Calculated properties

Hf4CN3 (Cmmm) by r2SCAN meta-GGA → D_calc 13.60 g/cm³, average nearest-neighbor distance 2.260 Å, lattice constant a 6.430 Å, cell parameter along the b axis 9.083 Å, c 3.212 Å, ⟨d⟩ from the Hf site to its 6 NNs 2.272 Å
Cd3SSe2 (P3m1) by HSE06 hybrid DFT → calculated electronic band gap 1.54 eV
Sc2ZrAs3 (I4/mmm) by LAK → calculated electronic band gap 0.00 eV
AgPtAu6 (I4/mmm), +1.5% biaxial strain in the (110) plane by GGA-PBEsol → mean in-plane stress (negative in compression) 2.163 GPa
YbCl2 (P-3m1) by rev-vdW-DF2 (remark: 4f levels left out) → harmonic average of the effective mass of holes over crystal directions 1.483 mₑ
Zr4C2PSe (P-6m2) by HSE06 hybrid DFT → bulk modulus 175 GPa
Sr2WO4 (I4/mmm), +3% biaxial strain in the (100) plane, other dimensions held by GGA-PBEsol → D(E) averaged from about 0.2 eV below to about 0.2 eV above EF 0.356 states/eV per atom, elastic strain energy 23.32 meV/atom, mean in-plane stress (negative in compression) 8.535 GPa
Zr2GeAs3 (P-4m2) by N12-SX → D(E) averaged from about 0.2 eV below to about 0.2 eV above EF 0.230 states/eV per atom
HfZrPtS6 (Cm) by r²SCAN+rVV10 → ⟨d⟩ from the S site to its 3 NNs 2.508 Å
YRu2Cu3 (P6/mmm) by PET-OMat-S (machine-learned potential) → lowest Γ-point phonon frequency excluding acoustic modes (imaginary reported as negative) 60.81 cm⁻¹
ordered Sr0.5Ca0.5CuAs (P-3m1), +0.75% uniaxial strain along [0001] by DFT-LDA → D(E) averaged from about 0.2 eV below to about 0.2 eV above EF 0.133 states/eV per atom
CoPdInSb (Pmn21) by GGA-PBEsol → D(E) averaged from about 0.2 eV below to about 0.2 eV above EF 0.503 states/eV per atom
Cu2MgGeTe4 (I-4) by r2SCAN meta-GGA → formation energy per atom -0.33 eV atom⁻¹
K3TeO3F3 (R3) by r2SCAN meta-GGA → average electron effective mass 0.77 mₑ
LaRuCrSi2 (I-4m2) by AM05 → D(E) averaged from about 0.2 eV below to about 0.2 eV above EF 0.525 states/eV per atom, spin polarisation near the Fermi level 20.80 %, maximum local spin moment 2.099 μ_B
HfNb3O8 (R-3m), +2% biaxial strain in the (0001) plane by GGA-PBEsol → D(E) averaged from about 0.4 eV below to about 0.4 eV above EF 0.510 states/eV per atom, elastic strain energy 7.531 meV/atom, mean in-plane stress (negative in compression) 6.149 GPa
Ca8Co (Fm-3m) by PET-OMat-S (machine-learned potential) → cell volume per atom 37.9 A^3/atom
Au4TeSeS6 (P1) by PET-OMat-S (machine-learned potential) (remark: doubtful: it relaxed to a cell whose proportions differ from the given one's by over 8%) → lowest Γ-point phonon frequency excluding acoustic modes (imaginary reported as negative) 35.09 cm⁻¹
Cs2PdO2 (Immm) by MACE-MPA-0 (machine-learned potential) (remark: without LO-TO splitting) → maximum zone-center phonon frequency (no LO-TO splitting) 394 cm⁻¹
Tl4MnSnF12 (R-3m), -0.5% biaxial strain in the (0001) plane by r2SCAN meta-GGA → harmonic average of the effective mass of holes over crystal directions 2.137 mₑ, maximum local spin moment 2.766 μ_B, elastic strain energy 0.184 meV/atom, mean in-plane stress (negative in compression) -0.150 GPa
In2BiTe (P4/mmm) by optB86b-vdW → D(E) averaged from about 0.2 eV below to about 0.2 eV above EF 0.404 states/eV per atom, ⟨vF⟩ 9.161 10⁵ m/s
Fe13Ge3 (Pm-3m), +0.75% uniaxial strain along [110] by HSE06 hybrid DFT → calculated electronic band gap 0.00 eV
Mg7S2Se2Te3 (R3m) by PET-OMat-S+D3(BJ) (machine-learned potential) → bulk modulus 44 GPa
NaBrF2 (R-3m), -1.2% biaxial strain in the (0001) plane by r2SCAN meta-GGA → photon energy at which the absorption coefficient reaches 10 μm⁻¹ 5.371 eV, R(589 nm) 6.573 %, index of refraction n for 589 nm light 1.690, k (589 nm) 0.001, index of refraction n for 193 nm light 2.627, k (193 nm) 1.628